Simulation summary

Task: estimate the DFT (LDA) result for a (001)-oriented Rb2ZrCl2I4 surface (C2/m) (19.2 Å thin film) (remark: doubtful: it includes the strain energy of another functional's geometry).
Answer: specific surface energy 0.1 J/m2

Task: estimate the DFT-PBEsol result for a (110)-oriented Mn8Si surface (I4/mmm) (5.2 Å thin film) (remark: doubtful).
Answer: specific surface energy 3.6 J/m2

Q: What does HISS+SOC give for a (11-20)-oriented RbZnP surface (P-6m2) (12.2 Å thin film) (remark: doubtful: it includes the strain energy of another functional's geometry)?
A: The specific surface energy is 0.5 J/m2.

Q: What does DFT-r2SCAN give for a (100)-oriented Mg4NiO5 surface (C2/m) (12.8 Å thin film)?
A: The specific surface energy is 3.4 J/m2.